DFT results

## monoclinic Zr3Hf3Y4O18 in Cm
MACE-MPA-0 (machine-learned potential) results
remark: without LO-TO splitting
maximum zone-center phonon frequency (no LO-TO splitting): 833 cm^-1

## CrPt5 in P4/mmm, +0.5% biaxial strain in the (001) plane
LDA results
calculated Eg: 0.00 eV

## tetragonal Ni7Co in I4/mmm
LDA results
density of electronic states g(E) within roughly 0.2 eV on either side of the Fermi level: 1.465 states/eV per atom
spin polarization around the Fermi energy: -76.35 %
maximum spin magnetic moment on a single atom: 1.678 μB

## triclinic C50H48N6Se2 in P-1
r²SCAN+D3(BJ) results
lowest optical phonon frequency at Γ (imaginary shown as negative): 32.86 cm^-1

## monoclinic Zr2Hf2S5Te3 in Pm, -3.6% uniaxial strain along [001]
rev-vdW-DF2 results
cell volume per atom: 25.0 Å3/atom

## cubic GaCoRuTa in F-43m
r²SCAN results
cell volume per atom: 13.9 Å3/atom

## orthorhombic FeNb3ZrN5 in Imm2
GGA-PBEsol results
cell volume per atom: 10.5 Å3/atom

## Re2Sn2S7Se in P3m1
LDA results
density of electronic states g(E) within roughly 0.4 eV on either side of the Fermi level: 0.568 states/eV per atom
spin polarization around the Fermi energy: 10.44 %
maximum spin magnetic moment on a single atom: 0.636 μB

## tetragonal Cu3Ag2Co2 in I4mm
PET-OMat-S (machine-learned potential) results
ΔEf: 0.24 eV atom⁻¹

## GaInO3 II
GGA-PBEsol results
stiffness matrix element C33: 278.1 GPa
stiffness matrix element C44: 92.45 GPa
νH: 0.320
polycrystalline longitudinal sound velocity: 6.567 km s⁻¹
polycrystalline transverse sound velocity: 3.381 km s⁻¹
Debye characteristic temperature from elastic data: 498.3 K

## orthorhombic Ga2ZnAg in Cmcm
HISS results
density of electronic states g(E) within roughly 0.2 eV on either side of the Fermi level: 0.250 states/eV per atom

## Co2Cu4AgAl in Pmm2
GGA-PBEsol results
density of electronic states g(E) within roughly 0.2 eV on either side of the Fermi level: 0.783 states/eV per atom
spin polarization around the Fermi energy: -50.48 %
maximum spin magnetic moment on a single atom: 1.375 μB

## tetragonal ZnHf5 in P4/mmm
MACE-MPA-0 (machine-learned potential) results
remark: without LO-TO splitting
maximum zone-center phonon frequency (no LO-TO splitting): 148 cm^-1

## monoclinic Al4Cu2Co in C2/m, +1% biaxial strain in the (001) plane
HSE06 results
cell volume per atom: 13.6 Å3/atom

## tetragonal Cd2InFe3 in P4/mmm
SevenNet-l3i5 (machine-learned potential) results
cell volume per atom: 16.0 Å3/atom

## trigonal Zn3Be2MgTe6 in P3m1
HSE06 results
mass per unit volume: 5.064 g/cm3
average distance from each atom to its closest neighbor: 2.563 Å
lattice parameter along the a axis: 4.236 Å
unit-cell edge length c: 21.18 Å
mean Be-site bond distance (CN = 4): 2.527 Å

## Cu3AsTe4 in Pm
PET-OMat-S (machine-learned potential) results
Voigt–Reuss–Hill shear modulus: 9.01 GPa
E_VRH: 25.50 GPa
νH: 0.415
polycrystalline longitudinal sound velocity: 3.249 km s⁻¹
polycrystalline transverse sound velocity: 1.236 km s⁻¹
Debye characteristic temperature from elastic data: 138.6 K

## rhombohedral Hg5Se4Te in R3m
Stillinger-Weber (force field) results
lowest optical phonon frequency at Γ (imaginary shown as negative): 24.30 cm^-1

## AgRbSn2O3 in R-3m
HSE06 results
calculated smallest direct gap: 1.542 eV
optical transition energy (median): 5.049 eV

## orthorhombic AgCuC4N6 in Amm2, +2% biaxial strain in the (001) plane, other dimensions held
PET-OMat-S (machine-learned potential) results
remark: doubtful: it relaxed to a cell whose proportions differ from the given one's by over 8%
E(ε) − E(0): 1.075 meV/atom
⟨σ∥⟩ (tension positive): 0.471 GPa

## monoclinic In4AgCo2Ti4 in P2/m
v2-sregTM results
remark: doubtful: the average over energy may be far from the value at the Fermi level itself, and can even change the other way
density of electronic states g(E) within roughly 0.4 eV on either side of the Fermi level: 0.709 states/eV per atom

## monoclinic TeSe3O8 in Pm, +1% uniaxial strain along [010]
HSE06+BSE results
ground-state direct-exciton binding energy: 0.682 eV
energy of the lowest optically active exciton: 4.185 eV
strong-absorption edge at α = 10 × 10⁴ cm⁻¹: 4.039 eV
reflectance at 589 nm: 15.41 %
n(589 nm): 2.292

## monoclinic C6Cl2N2S4 in P21/c, at 2 GPa
r²SCAN+D4 results
me*: 1.18 mₑ

## triclinic C6Al2Cl10N2S4 in P-1
HISS results
remark: doubtful
me*: 3.03 mₑ